{"compound": "Nb(NMe2)5 adsorbed on α-cristobalite SiO2(101) with 4.9 single silanols per nm²", "system": "molecular adsorbate, areal density 0.61 nm⁻²", "method": "ωB97M-V//r2SCAN+rVV10", "remark": "the same calculation in r2SCAN+rVV10 missed its lab check", "E_ads (negative for stable adsorption) [eV]": -0.95}